Simulation summary

Formula, Space group, System, Method, Remark, γ_surf [J/m2]
AsAuClLi, Pmmn, "(010)-oriented surface, 7.1 Å film", r²SCAN+SOC, doubtful: it includes the strain energy of another functional's geometry, 0.52
ScAlN2, Pmmn, "(010) surface, 6.5 Å film", LDA, doubtful: it includes the strain energy of another functional's geometry, 1.38
GaB2N2As, Cm, "(010) surface, 7.5 Å film", PET-MAD-S 1.6+D3(BJ) (machine-learned potential), -, 0.53
PbCdSSe, R3m, "(11-20) surface, 6.1 Å film", PBEsol, -, 0.41
BaSi, Cmcm, "(100) surface, 5.0 Å film", r²SCAN+D3(BJ), doubtful: it includes the strain energy of another functional's geometry, 0.85
Al3AsIn2P4, Imm2, "(100)-oriented surface, 8.0 Å film", PBE, doubtful: it includes the strain energy of another functional's geometry, 0.72
BaF4Sr, R-3m, "(11-20)-oriented surface, 8.6 Å film", PBE, -, 0.42
NaCrSe2, R-3m, "(11-20) surface, 3.7 Å film", PBEsol, -, 0.52